First-principles data

* beta-gallium(III) oxide [C2/m], C-Sn pair (CO–SnGa), charge 0, spin 1/2, on the Ga site with 6 O at a mean 2.00 Å and the O site with 3 Ga at a mean 1.87 Å, about Cs symmetry, nucleus: Ga with 3 O at 1.86 to 1.89 Å and 1 C at 1.87 Å, 1.87 Å from the atom with the most spin, mean of 2 alike: PBEsol on HSE06 geometries (remark: this charge is never the stable one; the isotropic part lacks core polarization) ⁶⁹Ga isotropic hyperfine coupling -154 MHz, ⁶⁹Ga anisotropic hyperfine parameter b (A∥ = a + 2b) 5.56 MHz
* monoclinic ZrO2 [P21/c], Ga on Zr's site next to Ge on Zr's site, charge 0, spin 1/2, about C1 symmetry, nucleus: Ga with 4 O at 1.89 to 1.94 Å, part of the defect, 2.46 Å from the atom with the most spin: HSE06 (remark: a lower, rearranged state exists; the isotropic part lacks core polarization) ⁶⁹Ga isotropic hyperfine coupling -68.3 MHz, ⁶⁹Ga anisotropic hyperfine parameter b (A∥ = a + 2b) -1.81 MHz
* gallium nitride, Sc-vacancy pair (ScGa–VN), charge +2, spin 1/2, about Cs symmetry, nucleus: Ga with 3 N at 1.88 to 1.90 Å, 3.34 Å from the atom with the most spin, mean of 2 alike: PBEsol on HSE06 geometries (remark: the isotropic part lacks core polarization) ⁶⁹Ga isotropic hyperfine coupling 54.0 MHz, ⁶⁹Ga anisotropic hyperfine parameter b (A∥ = a + 2b) 26.3 MHz
* gallium phosphide, Zn-H pair (Zn_Ga–H_i), charge -1, spin 1/2, about Cs symmetry, nucleus: Ga with 4 P at 2.37 to 2.58 Å, with the most spin: r2SCAN on HSE06 geometries (remark: this charge is never the stable one; the isotropic part lacks core polarization; in a test radical the isotropic part was over 25% off the all-electron value) ⁶⁹Ga isotropic hyperfine coupling 1617 MHz, ⁶⁹Ga anisotropic hyperfine parameter b (A∥ = a + 2b) 58.8 MHz
* zinc-blende GaAs [F-43m], Si on Ga's site next to a vacancy of Ga, charge 0, spin 1, about C1 symmetry, nucleus: Ga with 4 As at 2.45 to 2.47 Å, 2.45 Å from the atom with the most spin: HSE06 (remark: the ground state is unsure; the isotropic part lacks core polarization) ⁶⁹Ga isotropic hyperfine coupling -29.3 MHz, ⁶⁹Ga anisotropic hyperfine parameter b (A∥ = a + 2b) 2.34 MHz
* silicon, Ga-Te pair (GaSi–TeSi), charge 0, spin 1/2, about C3v symmetry, nucleus: Ga with 3 Si at 2.37 Å and 1 Te at 2.72 Å, part of the defect, 4.32 Å from the atom with the most spin: HSE06 (remark: the cell is far too small for this state; sensitive to the k-mesh; the isotropic part lacks core polarization) ⁶⁹Ga isotropic hyperfine coupling 18.4 MHz, ⁶⁹Ga anisotropic hyperfine parameter b (A∥ = a + 2b) 3.47 MHz
* InGaZnO4 [P2/m], W on In's site, Ga and Zn ordered in rows, charge +1, spin 1, on the In site with 6 O at a mean 2.19 Å, about C2h symmetry, nucleus: Ga with 5 O at 1.86 to 2.16 Å, 3.61 Å from the atom with the most spin, mean of 2 alike: DD-PBE0 on HSE06 geometries (remark: sensitive to the k-mesh; rough, as it's sensitive to the k-mesh; the isotropic part lacks core polarization) ⁶⁹Ga isotropic hyperfine coupling 15.2 MHz, ⁶⁹Ga anisotropic hyperfine parameter b (A∥ = a + 2b) 0.73 MHz